DFT results

| Crystal | Space group | System | Functional | Result |
|---|---|---|---|---|
| hafnium titanium telluride (HfTi₂Te₆) | - | sheet | PBEsol | work function 4.95 eV |
| Ga4TeSeS2 | Cm | - | rev-vdW-DF2 | mean electron mass 0.16 m_e |